DFT results

compound  symmetry  system  method  remark  result
gaseous CH2FI  -  name: fluoroiodomethane  ωB97M-V//ωB97X-D3(BJ)  -  I 5p character of the vertically ionized orbital 96 %; root-mean-square orbital radius r_rms of the electron removed by vertical ionization 1.5 Å
Co_Mo defect in a free-standing 2H-MoSe2 monolayer  -  -  dielectric-dependent range-separated hybrid r2SCAN  the defect holds the carrier little better than the perfect sheet does; such values missed their lab check  (2-/-) level relative to the valence band maximum 2.32 eV; (2-/-) level's depth below the conduction band minimum 0.12 eV; vacuum-referenced (-1/-2) charge transition level -3.67 eV
wurtzite GaN doped with 33.3% Sc on the cation sites  -  (0001)-oriented film at +3% biaxial strain, single Ga32Sc16N48 special quasirandom structure, lowest unconstrained polarization-switching path found for 48 formula units  GGA-PBEsol  not checked against measurements  barrier height for polarization switching 59.2 meV per formula unit
pristine W(110) surface  -  etch step SF6(g) → 3 F (each on 1 W) + SF3 (near the surface, with no covalent bond to it), where the SF3 is held as a cation (SF6 breaking its S-F bond), cell area 1.13 nm²  transition-state theory on RPBE//r2SCAN+rVV10  not checked against measurements  log10 of the reaction rate per free site (s⁻¹) from the gas at 1 Torr and 250 °C -1.4; log10 of the reaction rate per free site (s⁻¹) from the gas at 1 Torr and 600 °C 0.8
gas-phase reaction MoOCl4 + C6H5OH → MoO(OC6H5)Cl3 + HCl  -  second reactant: a molecular model of a phenolic hydroxyl; surface modeled: an oxidised carbon mask, or a resist  ωB97M-V//ωB97X-D3(BJ)  -  Eckart tunneling coefficient of the highest-lying transition state at 100 °C 1.6; Eckart tunneling coefficient of the highest-lying transition state at 200 °C 1.3; Eckart tunneling coefficient of the highest-lying transition state at 300 °C 1.2; Eckart tunneling coefficient of the highest-lying transition state at 400 °C 1.2
amorphous-phase InGaZnO4  -  H atom (neighbours Zn at 1.74 Å (which has 3 O), In at 1.89 Å (4 O); nearest O at 2.75 and 2.80 Å) at an O vacancy holding two H (charge +2; as one H on metal and a hydroxyl; the missing O was bonded to 2 In, 1 Ga and 1 Zn; nearest metals In at 2.0 Å, Zn at 2.1 Å, Ga at 2.3 Å, In at 2.8 Å and Zn at 3.2 Å)  HSE06 on r2SCAN geometries  such values missed their lab check, which had only other elements; a learned potential made the glass  quadrupolar coupling C_Q(²H) 0.050 MHz; EFG asymmetry parameter η 0.50
Si (Fd-3m) with Ge on 0.781% of the Si sites (3.9×10²⁰ cm⁻³)  -  periodic array of neutral dopants, at the undoped r2SCAN lattice, no spin-orbit coupling  TASK on r2SCAN geometries  not checked against measurements  change in VBM energy due to doping, with the host atom cores as reference 0.005 eV; remaining spectral weight at the top of the valence band 100 %; germanium character of the valence band edge 1.3 %; shift of the conduction band minimum on doping, referenced to the host atomic cores 0.002 eV; conduction-band-edge spectral weight after doping 100 %; percentage contribution of germanium to the conduction band minimum (CBM) 0.9 %
Ge-doped wurtzite AlN with Ge on 6.25% of cation sites and charge-compensating vacancies on 2.08% of cation sites  -  no applied stress, one SQS realization with cell contents Al44Ge3N48  r²SCAN  -  ε_11^S (static, ⊥ c) 7.95; static k value along c at fixed strain 9.95
wurtzite CdSe  P63mc  Ta on Cd's site  r2SCAN+rVV10  -  net atomic charge of Ta from Bader analysis, defect charge state +3 1.93 e; net atomic charge of Ta from Bader analysis, defect charge state +2 1.75 e; net atomic charge of Ta from Bader analysis, defect charge state +1 1.52 e
clean TiN(100) surface  -  full inhibitor layer of (diethylamino)trimethylsilane (bound by SiMe3(NEt2) → SiC7H18N* + ½ H2), 1.78 nm² supercell, coverage of 1.7 molecules/nm²  r2SCAN+rVV10  this layer may not form  maximum opening diameter after the weakest-bound molecule is lost 6.2 Å; van der Waals footprint of the molecules as a fraction of the surface area 0.81; largest opening diameter 3.2 Å; average elevation of the molecules' outermost atoms above the surface 5.7 Å
antipolar orthorhombic Hf0.5Zr0.5O2 (space group Pbca) in which gadolinium and germanium substitute for 6.25% and 3.12% of the cations, respectively, and 1.56% of the oxygen sites are left empty to compensate  -  no applied stress, one SQS realization with cell contents Zr15Hf14Gd2GeO63  LDA  not checked against measurements; 4f levels left out  computed E_gap (counting any defect levels) 3.67 eV
substrate-free ultrathin HfO2 film (polar orthorhombic Pmn21 parent phase, (110) orientation, 5 cation layers)  -  Miller indices referred to a 3.4 × 5.1 × 3.8 Å cell, NH substituted for O, 2 per 47 Å² surface cell on each side  r2SCAN+rVV10  the same calculation in HSE06 missed its lab check; sensitive to the arrangement of H; the k-mesh can miss a band edge  ionisation potential from the bulk valence band maximum averaged over the two faces 6.22 eV
amorphous Al2O3 with 7.2×10¹⁴ OH/cm²  -  reaction O-[C3H9Si]* + Hf(NMe2)4 → O-Hf(NMe2)3* + [C3H9Si]NMe2 (Hf(NMe2)4 = tetrakis(dimethylamido)hafnium) at a full inhibitor layer of (dimethylamino)trimethylsilane (bound by SiMe3(NMe2) + H* → SiC3H9* + C2H7N; 2.7 per nm²), less one molecule per cell,, supercell area of 1.11 nm²  r2SCAN+rVV10  one patch of a glass that a learned potential made; the slab has a lower form  Si–N distance between the reacting atoms in the transition state 1.91 Å; Hf–O distance between the reacting atoms in the transition state 2.14 Å; Si–O distance between the reacting atoms in the transition state 2.06 Å; Hf–N distance between the reacting atoms in the transition state 2.26 Å
N on O's site with added H near the interface of amorphous Al2O3 on amorphous InGaZn4O7  -  6.4 Å into the amorphous InGaZn4O7 from interface 1  r²SCAN  one site in one model; shallow levels aren't counted; includes a wider rearrangement of the stack; its depth differs with its charge  preferred charge state for a Fermi level at the valence band top of amorphous InGaZn4O7 4 e; equilibrium charge state at E_F = E_C in a-InGaZn4O7 0.00 e
gaseous CH2CHCCH  -  10 Pa in a N2 background of 100 Pa  unimolecular rate theory on CCSD(T)//PBE0-D3(BJ)  the same calculation in ωB97M-V missed its lab check on main-group rates; faster routes may be missing  upper-limit log10 k_tot (k_tot in s⁻¹), single-step unimolecular dissociation, all channels, 100 °C -42.2; upper-limit log10 k_tot (k_tot in s⁻¹), single-step unimolecular dissociation, all channels, 200 °C -29.6; upper-limit log10 k_tot (k_tot in s⁻¹), single-step unimolecular dissociation, all channels, 300 °C -21.5; upper-limit log10 k_tot (k_tot in s⁻¹), single-step unimolecular dissociation, all channels, 400 °C -15.7
loss of one H atom from adsorbed BH2I to the Mo(321) surface, leaving BHI* and H*  -  -  rev-vdW-DF2  not checked against measurements  Δ_rE for separately adsorbed species 0.09 eV
hydroxylated monoclinic ZrO2(-111), with 4.5 bridging OH per nm²  -  reaction [C6H5N]H* + HfCl4 → [C6H5N]HfCl3* + HCl at a full inhibitor layer of aniline (bound by aniline + OH* → C6H6N* + H2O; 2.3 per nm²), 1.33 nm² cell, gas at 10 Pa  transition-state theory on rev-vdW-DF2//r2SCAN+rVV10  not checked against measurements; a higher saddle may lie on the way; from a constrained structure, not a true saddle; the true top may be higher; with estimated vibrations  base-10 logarithm of the unimolecular rate constant from the adsorbed state in s⁻¹ at 250 °C 3.0
cubic aluminum arsenide  -  Fe_i defect, neutral defect with 2 unpaired electrons  HSE06 (partly with r2SCAN force constants) + T-matrix and Boltzmann transport  the same calculation in r2SCAN missed its lab check; leaves out scattering by the defect's spin or reorientation  lattice thermal conductivity κ_L (300 K, 1e17 defects/cm³) 100 W m⁻¹ K⁻¹; phononic thermal conductivity at 300 K with 1 × 10¹⁸ defects per cubic centimeter 98.7 W m⁻¹ K⁻¹; lattice thermal conductivity at 300 K for a defect concentration of 1 × 10¹⁹ cm⁻³ 88.4 W m⁻¹ K⁻¹; phonon thermal conductivity at 300 K and a defect density of 1 × 10²⁰ cm⁻³ 51.8 W m⁻¹ K⁻¹; 300 K lattice thermal conductivity at a defect density of 1E21 cm-3 19.6 W m⁻¹ K⁻¹
gas-phase dissociative electron attachment e⁻ + As(OEt)2 → As(OEt) + OEt⁻  -  -  r2SCAN-D4//ωB97X-D3(BJ)  not checked against measurements  thermochemical onset at 0 K 1.35 eV
C2H4 adsorbed on bare Si(100), with buckled dimers (p(2×2))  -  coverage 0.85 per nm², intact  RPBE-D3//r2SCAN+rVV10  the same calculation in r2SCAN+rVV10 missed its lab check  adsorption energy (negative if bound) -1.85 eV
atomic H adsorbed on Al-terminated θ-CuAl2(001) precovered with 10.9 N per nm²  -  1.46 nm² cell  rev-vdW-DF2  this method missed its lab check on clean surfaces; the surface itself rearranges; may include a further rebuilding of the surface  formation energy E_f with respect to gaseous H2 0.16 eV; ΔE_ads relative to the clean surface (positive = weaker adsorption) 0.26 eV
dissociation of gaseous InBr3(C2H4)⁻ into InBr3⁻ and C2H4  -  -  ωB97M-V//ωB97X-D3(BJ)  not checked against measurements  0 K dissociation energy 0.07 eV
gas-phase dissociative ionization e⁻ + Ta(OEt) → Ta + OEt⁺ (rearranged) + 2 e⁻  -  -  B2GP-PLYP-D3(BJ)//ωB97X-D3(BJ)  not checked against measurements; includes a large, rough spin-orbit shift; spin-contaminated; an atom's spin-orbit lowering may be too small  thermochemical onset at 0 K 10.66 eV
TaN  Fm-3m  randomly placed H atoms on N sites, 12.0 per 100 lattice sites, or 24% of the N sites  GGA-PBEsol  the perfect host distorts too  theoretical density 15.5 g/cm3; relative volume difference from the pristine crystal with the same number of sites (uncertain by 0.5 percentage points or more) -2.0 %
clean Si-Co-Si trilayer-terminated CoSi2(111)  -  C atom (bonded to 3 H and C; one of 4 alike) of intact adsorbed SiH2(NEt2)2, coverage 0.91 × 10¹⁴ cm⁻²  r2SCAN ΔSCF on r2SCAN+rVV10 geometries  not checked against measurements; partly dissociated, with a bond stretched by over 18%; at best metastable, as a reacted form is lower  core-level C 1s binding-energy shift (relative to C bonded to 3 H and C in gaseous SiH2(NEt2)2, after adding the adsorbate-free surface's work function) -0.40 eV; initial-state part of the C 1s shift (relative to C bonded to 3 H and C in gaseous SiH2(NEt2)2, after adding the adsorbate-free surface's work function) 1.41 eV; final-state (screening) part of the C 1s shift (relative to C bonded to 3 H and C in gaseous SiH2(NEt2)2, after adding the adsorbate-free surface's work function) -1.81 eV
2×1 reconstruction of the Si0.5Ge0.5 (100) surface terminated with one hydrogen per dimerized atom  -  Si2H6 adsorbed, 1.22 nm² surface unit cell, gas-phase pressure of 10 Pa  transition-state theory on r2SCAN+rVV10  not checked against measurements; one random arrangement of the alloy  log10(θ) at adsorption-desorption equilibrium for the intact molecule, 250 °C, reactions ignored -8.7
gaseous SnMe3(SMe)  -  name: (methanethiolato)trimethyltin  ωB97M-V//ωB97X-D3(BJ)  the ion is at best metastable  proportion of the added electron's orbital lying outside the occupied shells of the free atoms at the optimized anion geometry 5 %; RMS orbital radius of the additional electron in the relaxed negative ion 2.4 Å
reaction 2 Co(Me-amd)2(g) + 11 AlH3(N(CH3)3)(g) → Co2Al9(s) + 2 AlH2(Me-amd)(g) + 11 N(CH3)3(g) + 2 CH3CN(g) + 2 HCN(g) + 31/2 H2(g) + 2 CH4(g)  -  Me-amd: N,N'-dimethylacetamidinate  ωB97M-V with measured sublimation enthalpies and rev-vdW-DF2's formation energy of the solid  this method missed its lab check  change in enthalpy on reaction, ΔH, at 298 K -2.92 eV
H–N bond scission of NH* to H* + N* over Ru(10-11)  -  -  harmonic transition-state theory on optB88-vdW//rev-vdW-DF2  the same calculation in rev-vdW-DF2 missed its lab check on barriers  log10 of the rate constant of the forward reaction in s⁻¹ at 200 °C 1.4; log10 of the rate constant of the forward reaction in s⁻¹ at 300 °C 3.5; log10 of the rate constant of the forward reaction in s⁻¹ at 400 °C 5.0; lg(k_rev/s⁻¹) at 300 °C, site-normalised, unit coverages 2.4
Si-doped antipolar orthorhombic Pbca ZrO2 with 6.25% of the cation sites occupied by Si  -  coherent with the (111) plane of the polar phase at +2% biaxial strain, in its own most stable orientation, one SQS supercell (Zr30Si2O64)  GGA-PBEsol  not checked against measurements  energy relative to the monoclinic film 48.9 meV per formula unit
a-InGaZnO (In:Ga:Zn = 1:3:6)  -  O atom (neighbours Ga at 1.80 Å (which has 4 O), Ga at 1.85 Å (4 O), Zn at 2.06 Å (4 O); 3.22 Å from the defect) at an O vacancy (charge +2; the missing O was bonded to 2 Ga and 1 Zn; nearest metals Ga at 1.8 Å, Zn at 2.0 Å, Ga at 2.7 Å, Zn at 3.0 Å and Zn at 3.5 Å)  r2SCAN with a full core hole  such values missed their lab check; a learned potential made the glass; includes a lasting rearrangement of the glass  shift in the O K-edge absorption threshold with respect to the same atom without the defect -0.76 eV; defect-induced shift of the same atom's O K-edge absorption centroid -0.19 eV
bare Cu(111) surface  -  N atom (bonded to 2 C and Si, and to Cu of the surface) of intact adsorbed SiMe3(NMe2), coverage 1.14 × 10¹⁴ cm⁻²  r2SCAN ΔSCF on r2SCAN+rVV10 geometries  not checked against measurements  N 1s XPS binding energy shift due to initial-state effects, relative to N attached to 2 C and Si in N-(trimethylsilyl)dimethylamine (TMSDMA) vapor, with the surface's pre-adsorption work function added 2.43 eV